Simulation summary

At the r²SCAN level, monoclinic ZrMoO₄ (P2₁/c) shows a theoretical band gap of 0.14 eV.
At the r²SCAN+rVV10 level, GaSnSbSe5 (P21/m) shows an energy of formation of -0.43 eV/atom.
As measured, InSe (phase not stated) has a density of 5.55 g/cm³. According to r²SCAN+rVV10, monoclinic InSe (C2/m) has a density of 5.52 g/cm³, an energy above competing phases of 27 meV/atom and a cohesive energy of 3.30 eV/atom.
At the r²SCAN level, orthorhombic Li₂BeO₂ (Pmma) shows a density of 2.40 g/cm³ and a cohesive energy of 4.88 eV/atom.
According to r²SCAN, rhombohedral Ac₂MgTiO₆ (R3̄) has a volume of 12.7 Å³/atom.
At the r²SCAN+rVV10 level, rhombohedral Mg₃Al₂Sb₂ (R3̄m) shows a density of 3.79 g/cm³, a cohesive energy of 2.87 eV/atom and a states at Fermi level of 0.228 per eV per atom.
According to r²SCAN+DMFT at 600 K with a fixed double counting, paramagnetic, hexagonal ScNi₃H (P6₃/mmc) has a paramagnet's gap by DMFT of 0.0 eV, a mass enhancement by DMFT of 1.20, an electronic heat capacity coefficient γ by DMFT, per formula unit of 5.4 mJ/(mol K²), a largest instantaneous local moment along one axis by DMFT of 0.97 μB and a paramagnet's largest lasting local moment along one axis by DMFT of 0.04 μB.
At the r²SCAN level, CaBi2SiO6 (Cmc21) shows an energy of formation of -2.27 eV/atom.